DFT results

1. Co2Ni3Zn2Ga2Ge2 (Immm): r2SCAN V/N 13 Å³ per atom
2. NaBa3BiO6 (R-3c): PBEsol V/N 17 Å³ per atom